DFT results

## B2PSb (space group R3m)
GGA-PBEsol results
volume per atom: 15 A^3/atom